DFT results

| crystal | space group | case | theory | distance from Al to its nearest atom (at the core, charge 0) [Å] | Löwdin charge of Al (at the core, charge 0) [e] | distance of its best site from the core's centre (charge 0) [Å] | excess Voronoi volume of its best site in the clean core (charge 0) [%] |
|---|---|---|---|---|---|---|---|
| gallium arsenide | No. 216 | Al substituting for Ga at the Ga core of a 30° Shockley partial, Burgers vector 1/6⟨112⟩, line along ⟨110⟩, glide plane (111), core structure: glide set, with its core atoms paired along the line, one defect per 16.0 Å of line | r2SCAN meta-GGA | 2.45 | 0.38 | 3.3 | 1.4 |